Ca1 Cu2 In1 (Pmma) by DFT-r2SCAN => unscreened plasma energy of free electrons 5.41 eV, least unscreened plasma energy over polarisations 4.82 eV, lowest plasmon 11.07 eV, plasmonic quality −ε1/ε2 at 633 nm 0.73, sunlight absorbed by an opaque piece 29 %, daylight through a 10 nm film 35 %
BaSiS3 (C2/c) by r2SCAN+rVV10 => energy above hull 60 meV/atom, cohesive energy 4.78 eV/atom, density 2.98 g/cm³
HfTe4Cl6 (P-1) by r2SCAN+rVV10 => elastic constant (C11) 22.6 GPa, elastic constant (C12) 10.6 GPa, elastic constant (C13) 16.4 GPa, elastic constant (C22) 34.2 GPa, elastic constant (C23) 15.2 GPa, elastic constant (C33) 24.8 GPa
Zr6FeZn (I4/mmm) by DFT-r2SCAN => states at the Fermi level per eV per atom of its element (Zr 4d) 0.72, states at the Fermi level per eV per atom of its element (Fe 3d) 0.57, states at the Fermi level per eV per atom of its element (Zn 3d) 0.010